Simulation summary

Compound	Symmetry	System	Functional	Electron affinity [eV]	measured
Cs2TcF6	P-3m1	(01-11) surface, ending in 2 F over F, from the bulk band edges	HSE06 hybrid DFT	3.06	-
ZnO	P63mc	(11-20) surface, ending in ZnO over ZnO, from the bulk band edges	HSE06 hybrid DFT	4.50	ZnO (wurtzite, P63mc): electron affinity 4.35 eV